Calculated properties

According to SevenNet-0+D3(BJ) (machine-learned potential), a neutral Y vacancy (site 1 of 2) in Sc4Y3N7 (C2/m) (42-atom cell, from the pure elements) has a formation energy of 6.91 eV.

At the revPBE+D3(BJ) level, a (100) slab of Cu2MgO3 (Pmmn) (8.1 Å film) shows an electron affinity of 4.25 eV.